PtNiS4 (P2/m), sheet, 1 layer by HSE06+D3(BJ) => electron affinity 5.29 eV
Ba5Bi2O2 (C2/m), (001) surface, 15.5 Å film by hybrid DFT (HSE06) => electron affinity 1.81 eV
SnBiSe3 (P21/m), (010) slab, 8.1 Å thick by DFT (LDA) => electron affinity 4.39 eV
InAl4P4As (Imm2), (100) surface, 7.9 Å film by DFT (r2SCAN) => electron affinity 4.14 eV
AuBiTe (P213), (001) slab, 3.4 Å thick by hybrid DFT (HSE06) => electron affinity 4.29 eV
BeP2 (P41212), (001) surface, 8.5 Å film by MS2 => electron affinity 4.00 eV
InAl4N5 (I-4), (100) slab, 7.1 Å thick by DFT (LDA) => electron affinity 5.50 eV
PbTiO3 (C2/m), (010) surface, 5.7 Å film by DFT (LDA) => electron affinity 3.24 eV
LiCaGaN2 (P21/c), (010) slab, 6.9 Å thick by DFT (r2SCAN) => electron affinity 2.01 eV
RaGa2Br6 (R3), sheet, 4 layers by rev-vdW-DF2 (remark: doubtful) => electron affinity 3.93 eV
RbNa4I5 (C2/m), (010) slab, 4.6 Å thick by hybrid DFT (HSE06) => electron affinity 1.83 eV
lithium sulfide (P63/mmc), (11-20) slab, 9.7 Å thick by HSE06@PBE => electron affinity 1.57 eV